Simulation summary

Crystal	Space group	System	Theory	Remark	Result
ordered GaAs0.25Sb0.75	#38	+1% uniaxial deformation along [010]	DFT (PBE)	-	cell parameter a 4.318 Å; b lattice parameter 8.722 Å; c lattice constant 12.14 Å; calculated density 5.224 g/cm^3; average nearest-neighbor distance ⟨d_NN⟩ 2.603 Å; minimum first-shell coordination distance d_min of As 2.548 Å
HfMoN2F2	#115	-	SevenNet-l3i5 (machine-learned potential)	without LO-TO splitting	highest phonon wavenumber at q = 0 (without LO–TO splitting) 588 1/cm
ordered Sn0.5Si0.5O2	#69	under an applied pressure of 6 GPa	DFT (PBE)	-	volume 22.0 A^3/atom
Mg2CdZn3O6	Cm	+1% biaxial strain in the (001) plane	DFT (PBEsol)	-	volume 12.5 A^3/atom